DFT results

Au8Pd4InBi3 [I4/mmm] by PET-MAD-S 1.6 (machine-learned potential) -> Hill shear modulus 9.95 GPa, VRH Young's modulus 29.02 GPa, highest Γ-point phonon frequency of the simulation cell 135.4 cm-1, mixing enthalpy with respect to P4/mmm Au2PdIn and P4/mmm Au2PdBi 6.358 meV/atom